Computed values

At the DFT-PBEsol level, a neutral S-site vacancy (4-fold site) in HfInMnS$_{3}$ (Cmcm, no. 63) (cell size N$_{atoms}$ = 36) (remark: not the ground state) shows an electronic DOS in a window of about ±0.4 eV centered on the Fermi energy of 0.442 states/eV per atom, a spin polarization around the Fermi energy of -46.24 %, a total magnetic moment per cell of 19.76 μ_B and a maximum site-projected spin moment of 3.278 μ_B.
At the DFT-r2SCAN level, an In$_{3}$MgY$_{4}$(1 0 0) slab (I4/mmm, no. 139) (7.9 Å slab) shows a mean nearest-neighbour distance of 3.209 Å, a distance between the top and bottom atomic planes of the slab of 5.626 Å and a separation of the closest pair of atoms of 3.131 Å.